Simulation summary

When Tl₅FrF₆ [C2/m] is calculated with r²SCAN, the distance to the next valence band is 0.12 eV. When CuCaRb₂Cl₅ [Cmc2₁] is calculated with r2SCAN+rVV10, the distance to the next valence band is 0.00 eV. We ran r2SCAN+rVV10 on GaS (gallium monosulfide) [R3̄m] and found that its distance to the next valence band is 1.52 eV. When NpRa₂NaO₆ [Fm3̄m] is calculated with r²SCAN, the distance to the next valence band is 0.00 eV. When Tb₄PmN₅ [I4/m] is calculated with r²SCAN, the distance to the next valence band is 0.00 eV. When Y₂CaSe₄ [P2/m] is calculated with r2SCAN+rVV10, the distance to the next valence band is 0.01 eV. When Sc₂UCa₃As₆ [C2/m] is calculated with r²SCAN, the distance to the next valence band is 0.00 eV. We ran r²SCAN on ZrAlCuS₄ [Imma] and found that its distance to the next valence band is 0.00 eV. When BaP₂TeS₈ [R3̄] is calculated with r²SCAN, the distance to the next valence band is 0.09 eV. When Ac₂LaRb₃Te₆ [C2/m] is calculated with r2SCAN+rVV10, the distance to the next valence band is 0.00 eV. We ran r²SCAN on Sc₂GeS₄ [Pnma] and found that its distance to the next valence band is 0.12 eV. We ran r²SCAN on RbK3(NO3)4 [R32] and found that its distance to the next valence band is 0.08 eV. When C₄H₇I₂NS₂ [Cc] is calculated with r2SCAN+rVV10, the distance to the next valence band is 0.00 eV. We ran r²SCAN on GaFrH₄ [P4₂/nmc] and found that its distance to the next valence band is 0.00 eV. When SrCa3(CO3)4 [R32] is calculated with r²SCAN, the distance to the next valence band is 0.14 eV. When CsCO₂F [P2₁/m] is calculated with r²SCAN, the distance to the next valence band is 0.00 eV. We ran r²SCAN on Ce2MgN2Se2 [C2/m] and found that its distance to the next valence band is 0.16 eV. We ran r2SCAN+rVV10 on K2LaCl5 [Pnma] and found that its distance to the next valence band is 0.00 eV. When TaLaN₃ [P2₁/c] is calculated with r²SCAN, the distance to the next valence band is 0.41 eV. When CuAgNa₂F₈ [P1̄] is calculated with r²SCAN, the distance to the next valence band is 0.17 eV. When ErHoNCl₃ [C2/m] is calculated with r2SCAN+rVV10, the distance to the next valence band is 0.51 eV. When AgLaOTe [P4/nmm] is calculated with r²SCAN, the distance to the next valence band is 0.00 eV. We ran r2SCAN+rVV10 on C₆H₁₈Cl₄N₂Pd [P1̄] and found that its distance to the next valence band is 0.14 eV. We ran r²SCAN on RbSr2Nb3O10 [P4/mmm] and found that its distance to the next valence band is 0.00 eV. We ran r²SCAN on ZrTaP₃O₁₂ [R3c] and found that its distance to the next valence band is 0.00 eV. When Cs₂ZnBr₄ (caesium tetrabromozincate) [Pnma] is calculated with r2SCAN+rVV10, the distance to the next valence band is 0.00 eV. We ran r²SCAN on Y2AgNpO8 [C2/m] (remark: Its Ag is formally divalent, but has no moment here. Opposed spins weren't tried, and may lie lower and have a far wider gap, so this state and its values may be false) and found that its distance to the next valence band is 0.20 eV. We ran r²SCAN on SiO₂ (silicon dioxide) [P6₂22] and found that its distance to the next valence band is 0.00 eV. When AgNdSrSe₂S [Cmcm] is calculated with r2SCAN+rVV10, the distance to the next valence band is 0.00 eV. We ran r²SCAN on LiDyS2 [R-3m] and found that its distance to the next valence band is 0.06 eV. When Mo₂TlCsO₈ [P3̄m1] is calculated with r²SCAN, the distance to the next valence band is 0.00 eV. We ran r2SCAN+rVV10 on BaNa₂SiS₄ [I4̄2m] and found that its distance to the next valence band is 0.23 eV.